| Formula | Case | Functional | Remark | Result |
|---|---|---|---|---|
| bare Ag(111) | ordered monolayer of the alcohol C8H18O (R-OH → RO* + ½ H2, R = octyl), 5.56 molecules per nm², 2 per cell | r²SCAN+rVV10 on rev-vdW-DF2 geometries | not checked against measurements | monolayer formation energy per molecule from the uncoated substrate and the vapor (negative values favorable) -0.52 eV; work function of the bare surface 4.53 eV |
| bare Co(0001) | ordered monolayer of the phosphonic acid C10H6F17O3P (R-PO(OH)2 → RPO3* + H2, R = 1H,1H,2H,2H-perfluorodecyl), 2.72 molecules per nm², 1 per cell | optB88-vdW on rev-vdW-DF2 geometries | not checked against measurements | monolayer formation energy per molecule from the uncoated substrate and the vapor (negative values favorable) -2.45 eV |
| (0001) surface of β-Si3N4 with OH and NH coverages of 6.0 and 6.0 nm⁻² | ordered monolayer of the silanetriol C6H7F9O3Si (O-H* + R-Si(OH)3 → O-Si(OH)2R* + H2O, R = 1H,1H,2H,2H-perfluorohexyl), coverage 2 molecules nm⁻², 1 per surface cell | r²SCAN+rVV10 on rev-vdW-DF2 geometries | not checked against measurements; the silanes aren't cross-linked; the uncoated surface has a lower, rebuilt form | monolayer formation energy per molecule from the uncoated substrate and the vapor (negative values favorable) -1.19 eV |
| bare Ta(110) | ordered monolayer of the thiol C11H22S (R-SH → RS* + ½ H2, R = undec-10-enyl), 5.21 molecules per nm², 2 per cell | optB88-vdW on rev-vdW-DF2 geometries | not checked against measurements | monolayer formation energy per molecule from the uncoated substrate and the vapor (negative values favorable) -3.70 eV |
| clean aluminum (111) surface | ordered monolayer of the alkyne C8H6 (R-C≡CH → RCC* + ½ H2, R = phenyl), coverage 4.15 molecules nm⁻², 2 per surface cell | BEEF-vdW on rev-vdW-DF2 geometries | not checked against measurements; a thicker slab binds a little more weakly | monolayer formation energy per molecule from the uncoated substrate and the vapor (negative values favorable) -0.70 eV |
| bare ZrN(100) | ordered monolayer of the carboxylic acid C5H10O2 (R-COOH → RCOO* + ½ H2, R = butyl), 3.82 molecules per nm², 2 per cell | rev-vdW-DF2 | not checked against measurements | monolayer formation energy per molecule from the uncoated substrate and the vapor (negative values favorable) -3.19 eV; reaction energy per unit area relative to the uncoated surface and gas-phase molecules (negative = favorable) -12.2 eV/nm²; work function of the bare surface 2.73 eV |
| bare TiN(100) | ordered monolayer of the phosphonic acid C11H23O3P (R-PO(OH)2 → RPO3H* + ½ H2, R = undec-10-enyl), 4.48 molecules per nm², 2 per cell | r²SCAN+rVV10 on rev-vdW-DF2 geometries | not checked against measurements | monolayer formation energy per molecule from the uncoated substrate and the vapor (negative values favorable) -4.19 eV; work function of the bare surface 2.78 eV |
| bare Ti(0001) | ordered monolayer of the phosphonic acid C10H6F17O3P (R-PO(OH)2 → RPO3H* + ½ H2, R = 1H,1H,2H,2H-perfluorodecyl), 3.37 molecules per nm², 1 per cell | r²SCAN+rVV10 on rev-vdW-DF2 geometries | not checked against measurements; r2SCAN+rVV10's magnetism here may be an artefact; a packing with broken molecules is lower, so the layer may not last; without spin, though the layer may be magnetic | monolayer formation energy per molecule from the uncoated substrate and the vapor (negative values favorable) -5.24 eV |
| clean iridium (111) surface | ordered monolayer of the carboxylic acid C8H8O2 (R-COOH → RCOO* + ½ H2, R = benzyl), coverage 3.93 molecules nm⁻², 2 per surface cell | BEEF-vdW on rev-vdW-DF2 geometries | not checked against measurements; a thicker slab probably binds a little more strongly | monolayer formation energy per molecule from the uncoated substrate and the vapor (negative values favorable) -0.78 eV |
| bare Ni(111) | ordered monolayer of the phosphonic acid C11H26NO3P (R-PO(OH)2 → RPO3H* + ½ H2, R = 11-aminoundecyl), 3.21 molecules per nm², 1 per cell | BEEF-vdW on rev-vdW-DF2 geometries | not checked against measurements | monolayer formation energy per molecule from the uncoated substrate and the vapor (negative values favorable) -1.74 eV; work function of the bare surface 5.28 eV |
| bare tetragonal SrTiO3(001), SrO-ended | ordered monolayer of the amine C10H6F17N (R-NH2 → RNH2*, R = 1H,1H,2H,2H-perfluorodecyl), coverage 2.2 molecules nm⁻², 2 per surface cell | BEEF-vdW on rev-vdW-DF2 geometries | not checked against measurements | monolayer formation energy per molecule from the uncoated substrate and the vapor (negative values favorable) -1.32 eV |
| clean (10-10) facet of AlN | ordered monolayer of the carboxylic acid C12H25NO2 (R-COOH → RCOO* + H*, R = 11-aminoundecyl, H* on a surface anion), coverage 4.32 molecules nm⁻², 2 per surface cell | rev-vdW-DF2 | not checked against measurements | monolayer formation energy per molecule from the uncoated substrate and the vapor (negative values favorable) -4.85 eV; reaction energy per unit area relative to the uncoated surface and gas-phase molecules (negative = favorable) -20.9 eV/nm² |